DFT results

formula, space group, method, valence band effective density of states Nv at 300 K [per cm³], energy separation to the next valence band of the same spin [eV], E_VBM − E_VBM(opposite spin) [eV]
O6Pa2V, "Pnnm, No. 58", r²SCAN, 6.4e+20, 0.00, 2.83
C16H12CoN2O4, "Cc, No. 9", r²SCAN+rVV10, 2.6e+20, 0.00, 0.57
Li2NbI6, R-3, r²SCAN+rVV10, 1.8e+20, 0.67, 0.78
Ca2O8V3, "C2/m, No. 12", r²SCAN+U, 2.8e+20, 0.03, 1.67